1. Si:ZrO2 in the antipolar Pbca phase, 6.25 cation% Si, +3% biaxial strain relative to the polar phase's (111) plane, lowest-energy orientation for this phase, one Zr30Si2O64 SQS cell: r2SCAN+rVV10 average effective coordination number of Si 4.3, d_mean(Si), bond length 1.723 Å, average effective coordination number of Zr 6.6, d_mean(Zr), bond length 2.163 Å, average effective coordination number of O 3.1, d_mean(O), bond length 2.107 Å